r2SCAN predicts that a free-standing 3.92 nm thick (111) film of Cu [Fm-3m] (19 atomic layers, 300 K, current along [10-1], by projection on atomic spheres) has a relative surface-state contribution to the ballistic conductance (states with over 75% weight within 5 Å of the surface) of 1 %.